Simulation summary

compound	space group	system	observed	theory	result
TiMn₂S₆	#12	at 4 GPa	-	rev-vdW-DF2	unit cell dimension a 14.24 Å; unit-cell edge length b 3.248 Å; lattice constant c 6.726 Å; density ρ 3.904 g/cm³; mean nearest-neighbour distance 2.308 Å; shortest Ti–neighbor distance in the first coordination shell 2.386 Å
TiNi3	Pmmn	-	-	r2SCAN meta-GGA	unit cell dimension a 4.069 Å; unit-cell edge length b 5.056 Å; lattice constant c 4.466 Å; density ρ 8.095 g/cm³; mean nearest-neighbour distance 2.492 Å; shortest Ti–neighbor distance in the first coordination shell 2.530 Å
CuGa4MnSe8	R3m	+3% biaxial strain in the (0001) plane	-	DFT (PBEsol)	unit cell dimension a 7.700 Å; lattice constant c 17.83 Å; density ρ 5.601 g/cm³; mean nearest-neighbour distance 2.478 Å; shortest Se–neighbor distance in the first coordination shell 2.383 Å; distance from Se to its farthest first-shell neighbor 2.672 Å
Pb₄Cu₄TeSSe₄	#2	+1.2% biaxial strain in the (100) plane	-	r2SCAN meta-GGA	unit cell dimension a 6.561 Å; unit-cell edge length b 7.488 Å; lattice constant c 8.256 Å; density ρ 7.708 g/cm³; mean nearest-neighbour distance 2.585 Å; shortest Te–neighbor distance in the first coordination shell 2.692 Å
Ga7N3As3Sb	Imm2	-	-	r2SCAN meta-GGA	unit cell dimension a 3.666 Å; unit-cell edge length b 3.725 Å; lattice constant c 36.84 Å; density ρ 5.787 g/cm³; mean nearest-neighbour distance 2.217 Å; shortest As–neighbor distance in the first coordination shell 2.377 Å
Al₇P₆Sb	#8	+0.75% uniaxial strain along [010]	-	r2SCAN meta-GGA	unit cell dimension a 13.04 Å; unit-cell edge length b 3.968 Å; lattice constant c 11.77 Å; density ρ 2.719 g/cm³; mean nearest-neighbour distance 2.387 Å; shortest P–neighbor distance in the first coordination shell 2.355 Å
ordered SnTe₀.₂₅S₁.₇₅	#156	-1.5% biaxial strain in the (0001) plane	-	r²SCAN+D3(BJ)	unit cell dimension a 7.318 Å; lattice constant c 6.222 Å; density ρ 4.758 g/cm³; mean nearest-neighbour distance 2.588 Å; shortest Te–neighbor distance in the first coordination shell 2.839 Å; distance from Te to its farthest first-shell neighbor 2.839 Å
Nb₅Te₂	#139	-2% biaxial strain in the (001) plane	-	r²SCAN+D3(BJ)	unit cell dimension a 3.371 Å; lattice constant c 25.08 Å; density ρ 8.388 g/cm³; mean nearest-neighbour distance 2.844 Å; shortest Te–neighbor distance in the first coordination shell 2.834 Å; distance from Te to its farthest first-shell neighbor 3.371 Å
MoB	I41/amd	+1% uniaxial strain along [001]	unstrained MoB (MoB type, tetragonal, I41/amd): a = 3.105 Å; unstrained MoB (α, I41/amd): density 8.65 g/cm³	r2SCAN meta-GGA	unit cell dimension a 3.108 Å; lattice constant c 17.14 Å; density ρ 8.569 g/cm³; mean nearest-neighbour distance 2.088 Å; shortest B–neighbor distance in the first coordination shell 1.864 Å; distance from B to its farthest first-shell neighbor 1.864 Å
RhPd	#141	+1% uniaxial strain along [001]	-	r2SCAN meta-GGA	unit cell dimension a 3.842 Å; lattice constant c 7.790 Å; density ρ 12.09 g/cm³; mean nearest-neighbour distance 2.717 Å; shortest Pd–neighbor distance in the first coordination shell 2.717 Å; distance from Pd to its farthest first-shell neighbor 2.736 Å
Pt₂PdMn₃	#156	spins ferromagnetic	-	DFT (PBEsol)	unit cell dimension a 2.742 Å; lattice constant c 12.73 Å; density ρ 13.25 g/cm³; mean nearest-neighbour distance 2.580 Å
Ti3Pd5	P4/mmm	at 10 GPa	Ti3Pd5 (tetragonal tP8, P4/mmm) at ambient pressure: a = 3.263, c = 11.436 Å	r2SCAN meta-GGA	unit cell dimension a 3.219 Å; lattice constant c 11.27 Å; density ρ 9.607 g/cm³; mean nearest-neighbour distance 2.621 Å; shortest Ti–neighbor distance in the first coordination shell 2.572 Å; distance from Ti to its farthest first-shell neighbor 3.219 Å